transition-state theory on rev-vdW-DF2//r2SCAN+rVV10 (no better than guessing on published processes) run on pristine Mo(110) compared to a-SiO2 with a surface OH density of 4.1 per nm², initial uptake of HfCl4 after the inhibitor bis(dimethylamino)dimethylsilane (100 Pa; a layer with a one-molecule gap in each cell wherever it stays), precursor at 10 Pa (remark: this method missed its lab check on sticking probabilities; first steps on ideal surfaces, not a film's selectivity; one patch of a glass that a learned potential made; the slab has a lower form; this approach missed its lab check on selectivity; uptake on Mo(110) may be too high; uptake on SiO2 may be too high) finished: decadic logarithm of the uptake rate ratio r(Mo(110))/r(SiO2) at 150 °C = 2.3, decadic logarithm of the uptake rate ratio r(Mo(110))/r(SiO2) at 250 °C = 2.8